DFT results

Formula, Space group, System, Method, Result
trigonal V2WMoS8, P3m1, -, LDA, magnetic moment 0.0 μB per atom
rhombohedral InAlO3, R3c, +2% biaxial strain in the (0001) plane, HSE06@PBE, calculated minimum direct band gap 3.561 eV
ZrTiS6, -, "freestanding sheet, +3% biaxial strain in its plane", PBE, calculated band gap E_g 0.8 eV
rhombohedral In2Ga5P7, R3m, +4.5% uniaxial strain along [1-100], PET-OMAD-S+D3(BJ) (machine-learned potential), V/N 21 Å3/atom
orthorhombic HfZr3O8, Amm2, +1% biaxial strain in the (010) plane, rSCAN, orientationally averaged effective hole mass (harmonic average) 1.291 m_0
O3-NaCoO2, -, -3% uniaxial strain along [0001], PET-MAD-S 1.6 (machine-learned potential), strain energy per atom 5.742 meV atom⁻¹; uniaxial stress (tension positive) -6.723 GPa
CsPbI3, P4/mbm, -, PBE, orientationally averaged effective hole mass (harmonic average) 0.239 m_0
orthorhombic MgZn3O4, Amm2, -1% uniaxial strain along [010], WC, V/N 12 Å3/atom
orthorhombic BaPbHf2O6, Pmm2, -, PBEsol, average electron effective mass 0.92 m_0
orthorhombic NbSn2, Fddd, on the lattice of VSn2, PBE, density of states within about 0.4 eV of the Fermi energy 0.508 states/eV per atom
tetragonal GeSb2S4, I-4m2, at 1 GPa, PET-MAD-S 1.6 (machine-learned potential), V/N 23 Å3/atom
tetragonal GeTiO4, I4_1md, -, PBE, a-axis length 6.437 angstrom; lattice constant c 5.938 angstrom; calculated density 4.981 g/cm^3; mean nearest-neighbour (NN) spacing 1.918 angstrom